Computed values

1. amorphous InGaZnO4, O atom (bonded to 3 In and 1 Zn at 2.08 to 2.21 Å), defect-free, quenched sample 5: r²SCAN with semicore states (remark: such values missed their lab check; a learned potential made the glass) ¹⁷O C_Q 3.22 MHz